C6N4Se2Cl2 (P42/m) by G0W0 from r²SCAN → theoretical E_g,dir − E_g (G0W0, no excitonic effects) 0.10 eV
CsMg(BF4)3 (R-3) by G0W0 from r²SCAN → theoretical E_g,dir − E_g (G0W0, no excitonic effects) 0.00 eV
LiScGeS4 (Cmcm) by G0W0 from r²SCAN → theoretical E_g,dir − E_g (G0W0, no excitonic effects) 0.29 eV
C15H7N5Se (P21) by G0W0 from r²SCAN → theoretical E_g,dir − E_g (G0W0, no excitonic effects) 0.02 eV
BaPdO2 (Pnma) by G0W0 from r²SCAN → theoretical E_g,dir − E_g (G0W0, no excitonic effects) 0.03 eV
Mg2ScNbO6 (R3) by G0W0 from r²SCAN → theoretical E_g,dir − E_g (G0W0, no excitonic effects) 0.13 eV
Li2GeS3 (Cmc21) by G0W0 from r²SCAN → theoretical E_g,dir − E_g (G0W0, no excitonic effects) 0.27 eV
Ba3Si2B6O16 (P-1) by G0W0 from r²SCAN → theoretical E_g,dir − E_g (G0W0, no excitonic effects) 0.09 eV
alpha-CF4 (C2/c) by G0W0 from r²SCAN → theoretical E_g,dir − E_g (G0W0, no excitonic effects) 0.06 eV
BeB2O4 (Pna21) by G0W0 from r²SCAN → theoretical E_g,dir − E_g (G0W0, no excitonic effects) 0.10 eV
Ba2PdThO6 (R-3) by G0W0 from r²SCAN → theoretical E_g,dir − E_g (G0W0, no excitonic effects) 0.03 eV
Ba(BF4)F (P21) by G0W0 from r²SCAN → theoretical E_g,dir − E_g (G0W0, no excitonic effects) 0.00 eV
C14H6N6Se (P-1) by G0W0 from r²SCAN → theoretical E_g,dir − E_g (G0W0, no excitonic effects) 0.02 eV
wurtzite MgTe by G0W0 from r²SCAN → theoretical E_g,dir − E_g (G0W0, no excitonic effects) 0.00 eV
K2SnO3 (Pnma) by G0W0 from r²SCAN → theoretical E_g,dir − E_g (G0W0, no excitonic effects) 0.00 eV
perovskite CaPbO3 by G0W0 from r²SCAN → theoretical E_g,dir − E_g (G0W0, no excitonic effects) 0.00 eV
SrMgSi2F12 (P-3) by G0W0 from r²SCAN → theoretical E_g,dir − E_g (G0W0, no excitonic effects) 0.03 eV
ordered LiIn0.5Ga0.5Se2 (I-4) by G0W0 from r²SCAN → theoretical E_g,dir − E_g (G0W0, no excitonic effects) 0.00 eV
CsRb4GeO3(NH)(NH2) (P-1) by G0W0 from r²SCAN → theoretical E_g,dir − E_g (G0W0, no excitonic effects) 0.01 eV
rock-salt LiI by G0W0 from r²SCAN → theoretical E_g,dir − E_g (G0W0, no excitonic effects) 0.00 eV
Ac2NI3 (P-1) by G0W0 from r²SCAN → theoretical E_g,dir − E_g (G0W0, no excitonic effects) 0.04 eV
Cs3Sb2Br6Cl3 (P-3m1) by G0W0 from r²SCAN → theoretical E_g,dir − E_g (G0W0, no excitonic effects) 0.00 eV
α-SnWO4 by G0W0 from r²SCAN → theoretical E_g,dir − E_g (G0W0, no excitonic effects) 0.03 eV
InVO4-III by G0W0 from r²SCAN → theoretical E_g,dir − E_g (G0W0, no excitonic effects) 0.00 eV